DFT results

formula, symmetry, functional, result
TiNbMo6, Amm2, DFT-r2SCAN, Im ε_inter at ħω = 0.5 eV 89; Im ε_inter at ħω = 0.75 eV 49; Im ε_inter at ħω = 1 eV 42; Im ε_inter at ħω = 1.25 eV 39; Im ε_inter at ħω = 1.5 eV 33; Im ε_inter at ħω = 2 eV 27
Ag3GeS4, I-42m, DFT-r2SCAN, Im ε_inter at ħω = 0.5 eV 18; Im ε_inter at ħω = 0.75 eV 9.6; Im ε_inter at ħω = 1 eV 6.0; Im ε_inter at ħω = 1.25 eV 1.7; Im ε_inter at ħω = 1.5 eV 1.4; Im ε_inter at ħω = 2 eV 0.64
Mg6SnZn5, Immm, DFT-r2SCAN, Im ε_inter at ħω = 3 eV 7.8; Im ε_inter at ħω = 5 eV 1.7
HfMgSc2, P4/mmm, DFT-r2SCAN, Im ε_inter at ħω = 3 eV 12; Im ε_inter at ħω = 5 eV 4.9
AuCa2Pd4Sn3, P-4m2, DFT-r2SCAN, Im ε_inter at ħω = 3 eV 6.3; Im ε_inter at ħω = 5 eV 5.2
AuBa2Ga7, P4mm, DFT-r2SCAN, Im ε_inter at ħω = 3 eV 15; Im ε_inter at ħω = 5 eV 5.6
Ba4CaO12Sb3, Im-3m, DFT-r2SCAN, Im ε_inter at ħω = 0.5 eV 0.04; Im ε_inter at ħω = 0.75 eV 0.08; Im ε_inter at ħω = 1 eV 0.02; Im ε_inter at ħω = 1.25 eV 0.02; Im ε_inter at ħω = 1.5 eV 0.02; Im ε_inter at ħω = 2 eV 0.08
FeMn3, P4/mmm, DFT-r2SCAN, Im ε_inter at ħω = 3 eV 19; Im ε_inter at ħω = 5 eV 6.8
CoNi2Rh, I4/mmm, DFT-r2SCAN, Im ε_inter at ħω = 0.5 eV 43; Im ε_inter at ħω = 0.75 eV 40; Im ε_inter at ħω = 1 eV 44; Im ε_inter at ħω = 1.25 eV 45; Im ε_inter at ħω = 1.5 eV 36; Im ε_inter at ħω = 2 eV 30
Sc4Mg3Ag, P4/mmm, DFT-r2SCAN, Im ε_inter at ħω = 3 eV 6.8; Im ε_inter at ħω = 5 eV 6.6
N4PdTi6, Cmcm, DFT-r2SCAN, Im ε_inter at ħω = 3 eV 10; Im ε_inter at ħω = 5 eV 8.2
Ba2Ca2FSb2, I4/mmm, r2SCAN+rVV10, Im ε_inter at ħω = 3 eV 8.6; Im ε_inter at ħω = 5 eV 7.2
Ca2Au3Sn2, R-3m, DFT-r2SCAN, Im ε_inter at ħω = 0.5 eV 53; Im ε_inter at ħω = 0.75 eV 43; Im ε_inter at ħω = 1 eV 36; Im ε_inter at ħω = 1.25 eV 27; Im ε_inter at ħω = 1.5 eV 26; Im ε_inter at ħω = 2 eV 22
AlMgRh4Zn2, P4/mmm, DFT-r2SCAN, Im ε_inter at ħω = 3 eV 11; Im ε_inter at ħω = 5 eV 4.5
CuLaPtSn2, P4/nmm, DFT-r2SCAN, Im ε_inter at ħω = 0.5 eV 37; Im ε_inter at ħω = 0.75 eV 24; Im ε_inter at ħω = 1 eV 17; Im ε_inter at ħω = 1.25 eV 15; Im ε_inter at ħω = 1.5 eV 15; Im ε_inter at ħω = 2 eV 16
AlB2Mo2Ru5, P4/mbm, DFT-r2SCAN, Im ε_inter at ħω = 0.5 eV 47; Im ε_inter at ħω = 0.75 eV 25; Im ε_inter at ħω = 1 eV 27; Im ε_inter at ħω = 1.25 eV 34; Im ε_inter at ħω = 1.5 eV 41; Im ε_inter at ħω = 2 eV 33